First-principles data

Calculations on Ca4As2HBr in R-3m with r²SCAN yield a hole mass (harmonic mean over directions) of 0.775 m_e, a shear modulus (Hill average) of 18.02 GPa, a Young's modulus (Hill average) of 45.22 GPa, an elastic constant C11 of 69.89 GPa and an elastic constant C12 of 28.56 GPa. Calculations on Cs3AsO4 in Imm2 with mBJ (remark: doubtful) yield a hole mass (harmonic mean over directions) of 5.715 m_e. With r²SCAN, we obtain for SnBa2OS3 in Immm (remark: doubtful) a hole mass (harmonic mean over directions) of 0.751 m_e. Calculations on In2Ga2BaO7 in R32 with vdW-DF-cx (remark: doubtful) yield a hole mass (harmonic mean over directions) of 6.401 m_e. With LDA, we obtain for YBrClI in P-1 (+1% uniaxial strain along [010]) a hole mass (harmonic mean over directions) of 3.579 m_e. With r²SCAN, we obtain for Hg2Zn3MgS6 in P1 a hole mass (harmonic mean over directions) of 0.438 m_e, a shear modulus (Hill average) of 24.49 GPa, a Young's modulus (Hill average) of 65.58 GPa, a Poisson's ratio (Hill average) of 0.339 and a longitudinal speed of sound in a polycrystal of 4.431 km/s. With LDA, we obtain for indium monoxide in Immm a hole mass (harmonic mean over directions) of 0.172 m_e. With LDA, we obtain for ordered Hf0.75Zr0.25O2 in I-42m (+1% biaxial strain in the (001) plane) (remark: doubtful) a hole mass (harmonic mean over directions) of 1.465 m_e. Calculations on C13H10N4Te5 in C2 (-1.5% biaxial strain in the (010) plane) with rVV10 yield a hole mass (harmonic mean over directions) of 1.216 m_e, an energy relative to the unstrained cell of 0.775 meV/atom and a mean in-plane stress, positive in tension of -0.580 GPa. Calculations on In4AlP4Sb in Imm2 with r²SCAN (remark: doubtful) yield a hole mass (harmonic mean over directions) of 0.186 m_e. With GAM, we obtain for MgCd4Zn3S8 in P3m1 (-0.8% uniaxial strain along [0001]) a hole mass (harmonic mean over directions) of 0.624 m_e. Calculations on C4H7BrINTe2 in Cc (at 9 GPa) with r²SCAN yield a hole mass (harmonic mean over directions) of 1.432 m_e. With GLLB-SC, we obtain for Cd2Be2SeTe3 in P3m1 a hole mass (harmonic mean over directions) of 0.341 m_e. With r²SCAN, we obtain for CdMnTe2 in Cm (+1% biaxial strain in the (001) plane) a hole mass (harmonic mean over directions) of 0.375 m_e, a largest spin moment on one atom of 4.391 μB, an energy relative to the unstrained cell of 1.369 meV/atom and a mean in-plane stress, positive in tension of 0.630 GPa. Calculations on C3H9ClSi in P2_1/m (at 4 GPa) with r2SCAN+D3(BJ)-ATM yield a hole mass (harmonic mean over directions) of 1.435 m_e. With r²SCAN, we obtain for Ga2Al5As2Sb5 in R3m a hole mass (harmonic mean over directions) of 0.165 m_e.